amorphous In-Zn mixed oxide with a molar In-to-Zn ratio of 1:5, Zn atom (bonded to 4 O; 2.43 Å from the defect) at interstitial H (charge -1; as a hydroxyl; nearest metals Zn at 2.4 Å, Zn at 2.4 Å, Zn at 2.6 Å, Zn at 2.8 Å and Zn at 2.9 Å) by DFT-r2SCAN (remark: such values missed their lab check; a learned potential made the glass; it may ionize in a larger cell; metals trap two of the electrons, and in HSE06 such forms are almost never as stable as charge +1; includes a lasting rearrangement of the glass) => ⁶⁷Zn quadrupole coupling constant (C_Q) 13.7 MHz, electric-field-gradient (EFG) asymmetry η 0.50
amorphous In-Ga-Zn oxide (In:Ga:Zn = 1:3:2), Zn atom (bonded to 4 O at 1.94 to 2.11 Å), defect-free, quenched sample 2 by DFT-r2SCAN (remark: such values missed their lab check; a learned potential made the glass) => ⁶⁷Zn quadrupole coupling constant (C_Q) 21.8 MHz, electric-field-gradient (EFG) asymmetry η 0.08